SiH2(NHtBu)2 adsorbed on Mo(110), with half a layer of O in threefold hollows (2×1), adsorbed without dissociation, 0.55/nm² by r2SCAN+rVV10 (remark: not checked against measurements; at best metastable, as a reacted form is lower in r2SCAN+rVV10) → adsorption energy (negative if bound) -1.60 eV